DFT results

Formula	Symmetry	System	Theory	Remark	Result
amorphous InGaZnO4 (cooled at 270 K/ps)	-	nearest metal to an H on metal at interstitial H (charge -1)	r²SCAN ΔSCF	not checked against measurements; a learned potential made the glass; without the cell's charged background, about 0.2 eV higher per unit of positive charge; some sites include a lasting rearrangement of the glass; most sites probably have a lower form	Ga 2p core-level shift (CLS) averaged over 12 Ga sites and referenced to the mean Ga binding energy in the defect-free film -0.29 eV; lowest Ga 2p chemical shift from the mean gallium binding energy in the defect-free film (12 sites where the atom is gallium) -0.61 eV; Ga 2p core-level shift (CLS) from the mean Ga 2p BE of the defect-free film, maximum across the 12 sites that are Ga 0.16 eV; Ga 2p XPS binding energy shift from the gallium average of the defect-free film, mean of the 5 sites coordinated to 3 O and 1 H -0.26 eV; Ga 2p XPS binding energy shift from the gallium average of the defect-free film, mean of the 7 sites coordinated to 4 O and 1 H -0.32 eV; In 3d core-level shift (CLS) averaged over 6 In sites and referenced to the mean In binding energy in the defect-free film -0.05 eV
a-Ga-Zn-O (cation ratio Ga:Zn = 2:1)	-	Ga atom (neighbours O at 1.79, 1.84 and 1.85 Å; H at 1.60 Å; nearest metal Ga at 2.83 Å; 1.6 Å from the defect) at interstitial H (charge -1; as H on metal; nearest metals Ga at 1.6 Å, Zn at 1.8 Å, Ga at 2.9 Å, Ga at 3.2 Å and Zn at 3.2 Å)	HSE06 ΔSCF on r²SCAN geometries	not checked against measurements; a learned potential made the glass; usually not the lowest form at this charge; includes a lasting rearrangement of the glass; without the cell's charged background, about 0.2 eV higher per unit of positive charge	Ga 2p binding energy relative to the average for gallium in the defect-free film 0.18 eV
α-Al2O3	R-3c	Ga on Al's site next to interstitial O, charge -2, atom: Ga with 7 O at 1.89 to 2.33 Å, part of the defect	PBEsol ΔSCF on r²SCAN geometries	such values missed their lab check, which had only other elements	Ga 2p XPS chemical shift vs. Ga on the Al site (q = 0) -0.76 eV
amorphous Ga2O3	-	Ga atom (neighbours O at 1.78, 1.84, 1.85 and 1.86 Å; nearest metal Ga at 2.80 Å; 2.35 Å from the defect) at an O vacancy (charge +2; the missing O was bonded to 3 Ga; nearest metals Ga at 2.2 Å, Ga at 2.4 Å, Ga at 2.7 Å, Ga at 3.4 Å and Ga at 3.5 Å)	LAK ΔSCF on r²SCAN geometries	not checked against measurements; a learned potential made the glass; without the cell's charged background, about 0.2 eV higher per unit of positive charge	Ga 2p binding energy relative to the average for gallium in the defect-free film 0.16 eV
gallium nitride	-	Cu interstitial (Cu_i), charge +1, atom: Ga with 4 N at 1.90 to 2.05 Å and 1 Cu at 2.37 Å, 2.4 Å from the defect	r²SCAN ΔSCF	such values missed their lab check, which had only other elements	Ga 2p core-level binding energy shift from the defect-free crystal 0.66 eV; initial-state component of the gallium 2p XPS chemical shift, referenced to the defect-free host 0.74 eV; final-state contribution to the Ga 2p core-level shift relative to the perfect crystal -0.08 eV
amorphous phase of In-Ga-Zn-O with 2:2:1 cation stoichiometry	-	Ga atom (neighbours O at 1.80, 1.83, 1.85 and 1.90 Å; nearest metal Ga at 3.00 Å), sample 4, generated by quenching, no defect introduced	HSE06 ΔSCF on r²SCAN geometries	not checked against measurements; a learned potential made the glass	Ga 2p binding energy relative to the average for gallium in the defect-free film -0.07 eV
a-HfO2/a-InGaZnO4 stack	-	Ga atom (bonded to 5 O at 1.89 to 2.18 Å; 4.7 Å into the amorphous InGaZnO4 from the interface) in a stack	HSE06 ΔSCF	atoms' shifts narrowly missed their lab check; one small model of the interface	Ga 2p core-electron binding energy shift (ΔCEBE), with the a-InGaZnO4 interior average set to zero 0.11 eV
amorphous phase of In-Ga-Zn-O with 2:1:2 cation stoichiometry	-	Ga atom (with a share of the trapped electrons; neighbours O at 1.86, 1.90, 1.91 and 1.99 Å; nearest metal In at 2.65 Å; 2.7 Å from the defect) at interstitial H (charge -1; as a hydroxyl; nearest metals Zn at 2.3 Å, In at 2.5 Å, Zn at 2.5 Å, In at 2.6 Å and Ga at 2.7 Å)	r²SCAN ΔSCF	not checked against measurements; a learned potential made the glass; it may ionize in a larger cell; metals trap two of the electrons, and in HSE06 such forms are almost never as stable as charge +1; includes a lasting rearrangement of the glass; without the cell's charged background, about 0.2 eV higher per unit of positive charge	Ga 2p binding energy relative to the average for gallium in the defect-free film -0.74 eV